Computed values

[r2SCAN+rVV10 on r2SCAN geometries] β-phase Si₃N₄(0001) bearing NH₂ and NH at 6.0 and 6.0 per nm², after addition of HCl at 2.7 per nm², one impact of a neutral 50 eV Ar atom, incident along the normal, on a line that passes 1.67 Å from Cl 1.9 Å above the top and 1.51 Å from H 0.5 Å above the top, slab at 0 K, at the moment of the greatest force on the projectile (remark: not checked against measurements; one trajectory, not a mean): system potential energy measured from that of the unperturbed target and the free projectile = 12.30 eV